DFT results

CuGeSeTe in P4/mmm by r2SCAN meta-GGA => density 6.724 g/cm³, mean distance to the nearest neighbour 2.720 Å, lattice constant a 3.847 Å, lattice constant c 5.719 Å, mean distance from the Cu site to its 6 nearest neighbours 2.767 Å
InS in C2/m by PBE+D3(BJ) => density 5.297 g/cm³, mean distance to the nearest neighbour 2.553 Å, lattice constant a 11.68 Å, lattice constant b 3.971 Å, lattice constant c 4.254 Å, β of the conventional cell 111.0 ° [experiment: InS (Pnnm): density = 5.18 g/cm³]
Ge3HfNb2O9 in P4mm by rVV10 => density 5.812 g/cm³, mean distance to the nearest neighbour 2.043 Å, lattice constant a 4.074 Å, lattice constant c 12.50 Å, mean distance from the Nb site to its first shell of neighbours 1.832 Å
SnPbO2 in Cmc2_1 by rev-vdW-DF2 => density 8.147 g/cm³, mean distance to the nearest neighbour 2.174 Å, lattice constant a 4.793 Å, lattice constant b 5.143 Å, lattice constant c 11.84 Å, mean distance from the Pb site to its 2 nearest neighbours 2.340 Å
Pb3ZnS2Se2 in I4/mmm by DFT (PBE) => density 7.175 g/cm³, mean distance to the nearest neighbour 2.782 Å, lattice constant a 5.969 Å, lattice constant c 11.81 Å, mean distance from the Pb site to its 6 nearest neighbours 3.041 Å
YScIn2N4 in R-3m, ordering with R-3m symmetry, 0% of pairs unlike by DFT (PBEsol) => density 6.885 g/cm³, mean distance to the nearest neighbour 2.320 Å, lattice constant a 3.314 Å, lattice constant c 63.81 Å
cubic spinel CdIn2O4, ε_[110] = +1%, uniaxial by DFT (PBE) => density 6.616 g/cm³, mean distance to the nearest neighbour 2.216 Å, shortest distance from Cd to its first shell of neighbours 2.235 Å, longest distance from Cd to its first shell of neighbours 2.240 Å, mean transverse strain -0.336 % [experiment: unstrained CdIn2O4 (spinel, Fd-3m): density = 6.92 g/cm³ (powder)]
KSbO2 in R-3m by DFT (PBEsol) => density 4.893 g/cm³, mean distance to the nearest neighbour 2.462 Å, lattice constant a 3.502 Å, lattice constant c 18.48 Å, mean distance from the Sb site to its 6 nearest neighbours 2.370 Å
LaPd2As2 in I4/mmm by r2SCAN meta-GGA => density 8.505 g/cm³, mean distance to the nearest neighbour 2.691 Å, lattice constant a 4.329 Å, lattice constant c 10.45 Å, mean distance from the La site to its 18 nearest neighbours 3.420 Å
CuInS2 in R3m by DFT (PBEsol) => density 5.232 g/cm³, mean distance to the nearest neighbour 2.348 Å, lattice constant a 3.822 Å, lattice constant c 18.25 Å, shortest distance from Cu to another atom 2.255 Å [experiment: CuInS2 (chalcopyrite, I-42d): density = 4.75 g/cm³]
WVO4 in Cmmm by DFT (PBE) => density 7.613 g/cm³, mean distance to the nearest neighbour 1.967 Å, lattice constant a 6.644 Å, lattice constant b 6.854 Å, lattice constant c 2.862 Å, mean distance from the V site to its 6 nearest neighbours 1.990 Å
ordered HfGa0.75Al0.25 in Pmmm by DFT (PBEsol) => density 11.04 g/cm³, mean distance to the nearest neighbour 2.904 Å, lattice constant a 2.984 Å, lattice constant b 5.958 Å, lattice constant c 8.034 Å, mean distance from the Hf site to its 12 nearest neighbours 2.935 Å
NaSbCl2I2 in P3m1, under an applied pressure of 3 GPa by PBE+D3(BJ) => density 4.841 g/cm³, mean distance to the nearest neighbour 2.876 Å, mean distance from the Na site to its 6 nearest neighbours 3.076 Å
B1 CsCl, ε_[110] = +2%, uniaxial by DFT (PBEsol) => density 3.402 g/cm³, mean distance to the nearest neighbour 3.441 Å, shortest distance from Cs to its first shell of neighbours 3.441 Å, longest distance from Cs to its first shell of neighbours 3.457 Å, mean transverse strain -0.715 % [experiment: unstrained CsCl (halite type, Fm-3m): density = 3.23 g/cm³ (high-temperature phase)]
TiWN in Cmmm by DFT (PBE) => density 10.99 g/cm³, mean distance to the nearest neighbour 2.028 Å, lattice constant a 6.976 Å, lattice constant b 7.206 Å, lattice constant c 2.953 Å, mean distance from the W site to its 3 nearest neighbours 2.114 Å
CaMn2Ga2 in I4/mmm by DFT (PBE) => density 5.218 g/cm³, mean distance to the nearest neighbour 2.642 Å, lattice constant a 4.026 Å, lattice constant c 11.36 Å, mean distance from the Ga site to its 5 nearest neighbours 2.545 Å
InAlAsP in Pmm2 by DFT (PBEsol) => density 4.280 g/cm³, mean distance to the nearest neighbour 2.451 Å, lattice constant a 4.068 Å, lattice constant b 4.094 Å, lattice constant c 5.771 Å, mean distance from the P site to its 4 nearest neighbours 2.472 Å
YAlN2 in R-3m by DFT (PBEsol) => density 5.295 g/cm³, mean distance to the nearest neighbour 2.201 Å, lattice constant a 3.194 Å, lattice constant c 15.32 Å, mean distance from the Y site to its 6 nearest neighbours 2.340 Å
BSc2N3 in P3m1 by DFT (PBEsol) => density 3.433 g/cm³, mean distance to the nearest neighbour 1.827 Å, lattice constant a 3.178 Å, lattice constant c 7.895 Å, mean distance from the Sc site to its 4 nearest neighbours 2.039 Å
Nb2S5 in Pmm2 by DFT (PBEsol) => density 3.716 g/cm³, mean distance to the nearest neighbour 2.330 Å, lattice constant a 4.651 Å, lattice constant b 8.864 Å, lattice constant c 7.503 Å, mean distance from the S site to its first shell of neighbours 2.385 Å
K2LuAuI6 in Fm-3m by DFT (PBEsol) => density 5.006 g/cm³, mean distance to the nearest neighbour 3.170 Å, lattice constant a 11.71 Å, mean distance from the Au site to its 6 nearest neighbours 2.927 Å
Al3P2As in Imm2 by DFT (PBEsol) => density 2.837 g/cm³, mean distance to the nearest neighbour 2.382 Å, lattice constant a 3.918 Å, lattice constant b 11.75 Å, lattice constant c 5.538 Å, mean distance from the Al site to its 4 nearest neighbours 2.399 Å
BeNi in Pm-3m, biaxially strained by +1.6% in the (001) plane by DFT (PBEsol) => density 6.430 g/cm³, mean distance to the nearest neighbour 2.248 Å, shortest distance from Be to its first shell of neighbours 2.248 Å, longest distance from Be to its first shell of neighbours 2.248 Å, strain normal to the (001) plane -1.779 % [experiment: unstrained BeNi (B2, Pm-3m): density = 6.25 g/cm³]
K3Br2I in P-6m2 by DFT (PBEsol) => density 2.951 g/cm³, mean distance to the nearest neighbour 3.336 Å, lattice constant a 4.599 Å, lattice constant c 12.41 Å, mean distance from the K site to its 6 nearest neighbours 3.367 Å